DFT results

Calculations on wurtzite HgS (space group P63mc) with PBEsol (remark: doubtful) yield a Hill shear modulus of 15.50 GPa, an E_VRH of 42.81 GPa, a single-crystal elastic constant C11 of 82.31 GPa, a single-crystal elastic constant C12 of 53.23 GPa, a single-crystal elastic constant C13 of 43.61 GPa and a single-crystal elastic constant C33 of 92.79 GPa.
Calculations on Zr3Si3N8 (space group R3) with PET-OMat-S+D3(BJ) (machine-learned potential) yield a Hill shear modulus of 74.61 GPa, an E_VRH of 192.4 GPa, a single-crystal elastic constant C11 of 234.2 GPa, a single-crystal elastic constant C12 of 94.98 GPa, a single-crystal elastic constant C13 of 96.23 GPa and a single-crystal elastic constant C33 of 344.4 GPa.